First-principles data

[HSE06] baddeleyite (ZrO2), substitutional Se impurity at the O site, in its lowest form at each charge (remark: not checked against measurements): CTL (+2/0) referenced to the valence band edge, cell volume changed hydrostatically by -1.5% = 2.349 eV, CTL (+2/0) referenced to the valence band edge, cell volume changed hydrostatically by +1.5% = 2.461 eV, ε(+2/0) − E_VBM at -2% biaxial (001) strain = 2.650 eV, ε(+2/0) − E_VBM at +2% biaxial (001) strain = 2.277 eV, (+2/0) charge transition level above the VBM at -1% strain under uniaxial stress along [100] = 2.372 eV, (+2/0) charge transition level above the VBM at +1% strain under uniaxial stress along [100] = 2.439 eV
[HSE06] α-Al2O3, substitutional As impurity at the Al site, in its lowest form at each charge (remark: not checked against measurements): CTL (+2/0) referenced to the valence band edge, cell volume changed hydrostatically by -1.5% = 3.825 eV, CTL (+2/0) referenced to the valence band edge, cell volume changed hydrostatically by +1.5% = 3.667 eV, ε(+2/0) − E_VBM at -2% biaxial (001) strain = 3.894 eV, ε(+2/0) − E_VBM at +2% biaxial (001) strain = 3.371 eV, (+2/0) charge transition level above the VBM at -1% strain under uniaxial stress along [100] = 3.770 eV, (+2/0) charge transition level above the VBM at +1% strain under uniaxial stress along [100] = 3.677 eV
[HSE06] tetragonal rutile SnO2, substitutional Ga impurity at the Sn site, in its lowest form at each charge (remark: the supercell may bias an open shell's anisotropy; not checked against measurements): CTL (+1/0) referenced to the valence band edge, cell volume changed hydrostatically by -1.5% = 0.338 eV, CTL (+1/0) referenced to the valence band edge, cell volume changed hydrostatically by +1.5% = 0.394 eV, ε(+1/0) − E_VBM at -2% biaxial (001) strain = 0.338 eV, ε(+1/0) − E_VBM at +2% biaxial (001) strain = 0.402 eV, (+1/0) charge transition level above the VBM at -1% strain under uniaxial stress along [100] = 0.367 eV, (+1/0) charge transition level above the VBM at +1% strain under uniaxial stress along [100] = 0.371 eV
[HSE06] ordered Hf0.5Zr0.5O2 in Pc, monoclinic, Al–N complex (Al_Zr–N_O), an ordered alloy, in its lowest form at each charge (remark: the supercell may bias an open shell's anisotropy; not checked against measurements): CTL (+3/+1) referenced to the valence band edge, cell volume changed hydrostatically by -1.5% = 2.059 eV, CTL (+3/+1) referenced to the valence band edge, cell volume changed hydrostatically by +1.5% = 2.072 eV, ε(+3/+1) − E_VBM at -2% biaxial (001) strain = 2.002 eV, ε(+3/+1) − E_VBM at +2% biaxial (001) strain = 2.131 eV, (+3/+1) charge transition level above the VBM at -1% strain under uniaxial stress along [100] = 2.033 eV, (+3/+1) charge transition level above the VBM at +1% strain under uniaxial stress along [100] = 2.089 eV
[HSE06] AlN, substitutional P impurity at the Al site, in its lowest form at each charge (remark: not checked against measurements): CTL (+2/0) referenced to the valence band edge, cell volume changed hydrostatically by -1.5% = 4.101 eV, CTL (+2/0) referenced to the valence band edge, cell volume changed hydrostatically by +1.5% = 3.946 eV, ε(+2/0) − E_VBM at -2% biaxial (001) strain = 4.190 eV, ε(+2/0) − E_VBM at +2% biaxial (001) strain = 3.843 eV, Fermi level above EV at which the stable charge state changes between +2 and 0, for the lowest-energy defect orientation at -1% strain under uniaxial stress along [100] = 4.057 eV, Fermi level above EV at which the stable charge state changes between +2 and 0, for the lowest-energy defect orientation at +1% strain under uniaxial stress along [100] = 3.988 eV
[HSE06] HfO2 in Pca21, Si on Hf's site next to Si on Hf's site, in its lowest form at each charge (remark: its two charges lie on unlike sites or axes; not checked against measurements): CTL (0/-2) referenced to the valence band edge, cell volume changed hydrostatically by -1.5% = 4.721 eV, CTL (0/-2) referenced to the valence band edge, cell volume changed hydrostatically by +1.5% = 4.343 eV, ε(0/-2) − E_VBM at -2% biaxial (001) strain = 4.741 eV, ε(0/-2) − E_VBM at +2% biaxial (001) strain = 4.415 eV, (0/-2) charge transition level above the VBM at -1% strain under uniaxial stress along [100] = 4.499 eV, (0/-2) charge transition level above the VBM at +1% strain under uniaxial stress along [100] = 4.562 eV
[HSE06] β-Si3N4 in P63/m, hexagonal, substitutional Nb impurity at the Si site, in its lowest form at each charge (remark: the supercell may bias an open shell's anisotropy; not checked against measurements): CTL (+1/0) referenced to the valence band edge, cell volume changed hydrostatically by -1.5% = 2.598 eV, CTL (+1/0) referenced to the valence band edge, cell volume changed hydrostatically by +1.5% = 2.525 eV, ε(+1/0) − E_VBM at -2% biaxial (001) strain = 2.587 eV, ε(+1/0) − E_VBM at +2% biaxial (001) strain = 2.546 eV, Fermi level above EV at which the stable charge state changes between +1 and 0, for the lowest-energy defect orientation at -1% strain under uniaxial stress along [100] = 2.546 eV, Fermi level above EV at which the stable charge state changes between +1 and 0, for the lowest-energy defect orientation at +1% strain under uniaxial stress along [100] = 2.548 eV
[HSE06] Si, Al–Sn complex (Al_Si–Sn_Si), in its lowest form at each charge (remark: the pair may not be bound): CTL (0/-1) referenced to the valence band edge, cell volume changed hydrostatically by -1.5% = 0.208 eV, CTL (0/-1) referenced to the valence band edge, cell volume changed hydrostatically by +1.5% = 0.212 eV, thermodynamic transition level 0/-1 above the valence band edge for -2% biaxial strain on (001), in the most stable defect orientation = 0.161 eV, thermodynamic transition level 0/-1 above the valence band edge for +2% biaxial strain on (001), in the most stable defect orientation = 0.081 eV, Fermi level above EV at which the stable charge state changes between 0 and -1, for the lowest-energy defect orientation at -1% strain under uniaxial stress along [110] = 0.174 eV, Fermi level above EV at which the stable charge state changes between 0 and -1, for the lowest-energy defect orientation at +1% strain under uniaxial stress along [110] = 0.197 eV
[HSE06] C in Fd-3m, cubic, substitutional Ag dopant, in its lowest form at each charge (remark: the spin is unsure): CTL (+1/0) referenced to the valence band edge, cell volume changed hydrostatically by -1.5% = 1.467 eV, CTL (+1/0) referenced to the valence band edge, cell volume changed hydrostatically by +1.5% = 1.426 eV, thermodynamic transition level +1/0 above the valence band edge for -2% biaxial strain on (001), in the most stable defect orientation = 1.417 eV, thermodynamic transition level +1/0 above the valence band edge for +2% biaxial strain on (001), in the most stable defect orientation = 1.229 eV, Fermi level above EV at which the stable charge state changes between +1 and 0, for the lowest-energy defect orientation at -1% strain under uniaxial stress along [110] = 1.469 eV, Fermi level above EV at which the stable charge state changes between +1 and 0, for the lowest-energy defect orientation at +1% strain under uniaxial stress along [110] = 1.420 eV
[HSE06] zinc-blende Si0.5Ge0.5, substitutional Zn impurity at the Si site, an ordered alloy, in its lowest form at each charge (remark: not checked against measurements): CTL (-1/-2) referenced to the valence band edge, cell volume changed hydrostatically by -1.5% = 0.401 eV, CTL (-1/-2) referenced to the valence band edge, cell volume changed hydrostatically by +1.5% = 0.400 eV, thermodynamic transition level -1/-2 above the valence band edge for -2% biaxial strain on (001), in the most stable defect orientation = 0.374 eV, thermodynamic transition level -1/-2 above the valence band edge for +2% biaxial strain on (001), in the most stable defect orientation = 0.292 eV, Fermi level above EV at which the stable charge state changes between -1 and -2, for the lowest-energy defect orientation at -1% strain under uniaxial stress along [110] = 0.376 eV, Fermi level above EV at which the stable charge state changes between -1 and -2, for the lowest-energy defect orientation at +1% strain under uniaxial stress along [110] = 0.383 eV
[HSE06] MgO, substitutional Ag impurity at the Mg site, in its lowest form at each charge (remark: the supercell may bias an open shell's anisotropy; not checked against measurements): CTL (0/-1) referenced to the valence band edge, cell volume changed hydrostatically by -1.5% = 2.710 eV, CTL (0/-1) referenced to the valence band edge, cell volume changed hydrostatically by +1.5% = 2.576 eV, thermodynamic transition level 0/-1 above the valence band edge for -2% biaxial strain on (001), in the most stable defect orientation = 2.867 eV, thermodynamic transition level 0/-1 above the valence band edge for +2% biaxial strain on (001), in the most stable defect orientation = 2.590 eV, Fermi level above EV at which the stable charge state changes between 0 and -1, for the lowest-energy defect orientation at -1% strain under uniaxial stress along [110] = 2.675 eV, Fermi level above EV at which the stable charge state changes between 0 and -1, for the lowest-energy defect orientation at +1% strain under uniaxial stress along [110] = 2.589 eV
[HSE06] GaN, substitutional Hg impurity at the Ga site, in its lowest form at each charge (remark: not checked against measurements): CTL (0/-1) referenced to the valence band edge, cell volume changed hydrostatically by -1.5% = 0.750 eV, CTL (0/-1) referenced to the valence band edge, cell volume changed hydrostatically by +1.5% = 0.747 eV, ε(0/-1) − E_VBM at -2% biaxial (001) strain = 0.747 eV, ε(0/-1) − E_VBM at +2% biaxial (001) strain = 0.633 eV, Fermi level above EV at which the stable charge state changes between 0 and -1, for the lowest-energy defect orientation at -1% strain under uniaxial stress along [100] = 0.729 eV, Fermi level above EV at which the stable charge state changes between 0 and -1, for the lowest-energy defect orientation at +1% strain under uniaxial stress along [100] = 0.742 eV
[HSE06] monoclinic Ga2O3, substitutional Mn impurity at the Ga site, in its lowest form at each charge (remark: the supercell may bias an open shell's anisotropy; not checked against measurements): CTL (+1/0) referenced to the valence band edge, cell volume changed hydrostatically by -1.5% = 2.179 eV, CTL (+1/0) referenced to the valence band edge, cell volume changed hydrostatically by +1.5% = 2.038 eV, ε(+1/0) − E_VBM at -2% biaxial (001) strain = 2.263 eV, ε(+1/0) − E_VBM at +2% biaxial (001) strain = 1.861 eV, (+1/0) charge transition level above the VBM at -1% strain under uniaxial stress along [100] = 2.109 eV, (+1/0) charge transition level above the VBM at +1% strain under uniaxial stress along [100] = 2.101 eV
[HSE06] ZnO, Cu–F complex (Cu_Zn–F_O), in its lowest form at each charge (remark: not checked against measurements): CTL (+1/0) referenced to the valence band edge, cell volume changed hydrostatically by -1.5% = 2.129 eV, CTL (+1/0) referenced to the valence band edge, cell volume changed hydrostatically by +1.5% = 2.125 eV, ε(+1/0) − E_VBM at +2% biaxial (001) strain = 2.179 eV, Fermi level above EV at which the stable charge state changes between +1 and 0, for the lowest-energy defect orientation at -1% strain under uniaxial stress along [100] = 2.108 eV, Fermi level above EV at which the stable charge state changes between +1 and 0, for the lowest-energy defect orientation at +1% strain under uniaxial stress along [100] = 2.128 eV
[HSE06] sinoite (Si2N2O), F–vacancy complex (F_O–V_Si), in its lowest form at each charge (remark: the supercell may bias an open shell's anisotropy; not checked against measurements): CTL (-1/-2) referenced to the valence band edge, cell volume changed hydrostatically by -1.5% = 2.812 eV, CTL (-1/-2) referenced to the valence band edge, cell volume changed hydrostatically by +1.5% = 2.717 eV, ε(-1/-2) − E_VBM at -2% biaxial (001) strain = 3.007 eV, ε(-1/-2) − E_VBM at +2% biaxial (001) strain = 2.595 eV, (-1/-2) charge transition level above the VBM at -1% strain under uniaxial stress along [100] = 2.779 eV, (-1/-2) charge transition level above the VBM at +1% strain under uniaxial stress along [100] = 2.742 eV
[HSE06] InGaZnO4 in P2/m, monoclinic, substitutional Cr impurity at the Ga site, with its cations ordered, in its lowest form at each charge (remark: the supercell may bias an open shell's anisotropy; not checked against measurements): CTL (+1/0) referenced to the valence band edge, cell volume changed hydrostatically by -1.5% = 2.013 eV, CTL (+1/0) referenced to the valence band edge, cell volume changed hydrostatically by +1.5% = 2.013 eV, ε(+1/0) − E_VBM at -2% biaxial (001) strain = 2.224 eV, ε(+1/0) − E_VBM at +2% biaxial (001) strain = 1.839 eV, (+1/0) charge transition level above the VBM at -1% strain under uniaxial stress along [100] = 2.005 eV, (+1/0) charge transition level above the VBM at +1% strain under uniaxial stress along [100] = 2.025 eV